crystal, symmetry, case, theory, remark, result
OBO(ads) → BO(ads) + O(ads) on the Ru(0001) surface, -, -, harmonic transition-state theory on RPBE//rev-vdW-DF2, -, "log10 of the forward rate constant in s⁻¹ at 200 °C 0.2; log10 of the forward rate constant in s⁻¹ at 300 °C 2.3; log10 of the forward rate constant in s⁻¹ at 400 °C 3.8; log₁₀(k_−1/s⁻¹), reverse step, per site with θ = 1 for each reacting adsorbate, T = 300 °C 4.1"
bare Co(0001) surface, -, "Cl atom (in Cl2MoO; bonded to Mo, and to Co of the surface) of reacted MoOCl4 (split into Cl2MoO (on Co) and 2 × Cl (on Co)), θ = 1.19 nm⁻²", PBEsol ΔSCF on r2SCAN+rVV10 geometries, "its lab check passed, but had no case like this; other products may be lower", "binding energy of the Cl 2p3/2 photoemission line (zero at the Fermi level, calibrated using one measured line) 198.76 eV"
o-hafnium dioxide, Pca2₁, "Al_Hf, charge +1, spin 1, about C1 symmetry, nucleus: O with 3 Hf at 2.02 to 2.20 Å, 2.65 Å from the atom with the most spin", r2SCAN on HSE06 geometries, "a lower, rearranged state exists; the electron may be partly the host's own", e²qQ/h for ¹⁷O 1.78 MHz; net spin within the atom's Voronoi cell 0.074 electrons
"aqueous cleavage of the Sn-O bond of Sn(OH)3-OIn(OH)2(H2O) (a cluster model of an oxide of In, Ga, Zn or Sn, such as IGZO or ITO) by HF2⁻", -, "with 3 extra explicit water molecules and 1 M etchant, route where the new group first attaches to the metal", LC-ωPBE-D3(BJ)/SMD//B3LYP-D4, "this method missed its lab check; includes the metal's uptake of water; the metal may hold too few waters; forms with a further bridge, which can be much lower, were left out", Gibbs energy ΔG of the post-reactive complex relative to the reactants at infinite separation (25 °C) -97.4 kJ/mol
zinc-blende SiGe, F-43m, "P on Ge's site next to interstitial F, an ordered alloy, charge 0, atom: F with 1 Si at 1.77 Å, part of the defect", r2SCAN ΔSCF, "such values missed their lab check, which had only other elements; one k-point can split like atoms by about 0.3 eV", F 1s core-level binding energy shift relative to interstitial F in charge state -1 0.79 eV; initial-state F 1s binding-energy shift with respect to the F interstitial with charge -1 0.62 eV; core-hole screening contribution to the F 1s binding-energy shift with respect to the fluorine interstitial with charge -1 0.17 eV
an adlayer of atomic F on Si-terminated hexagonal MoSi2(10-11), -, 1.07 nm² cell, rev-vdW-DF2, -, "work function at a coverage of 0.9 per nm² 5.27 eV; mean net charge per adsorbate from Bader analysis, coverage 0.9 per nm² -0.88 e"
the Σ11 (113)[1-10] symmetric tilt grain boundary in bcc Mo, -, -, DFT-PBEsol, not checked against measurements, separation work 4.90 J/m^2
a shorted capacitor of polar (Pca21) ZrO2 (001) between B-ended ZrB2(0001) electrodes, -, "8 cation planes thick, AlB2-type ZrB2 strained to fit the film, abrupt single-domain model, polarization counted from cubic fluorite, at the interface that the polarization points away from", r2SCAN+rVV10, not checked against measurements, "number of film-to-electrode Zr–Zr contacts, normalised by interface area 1.3 per nm²; d_min(film Zr–electrode Zr) 4.17 angstrom; mean interatomic distance for film–electrode Zr···Zr contacts 4.17 angstrom"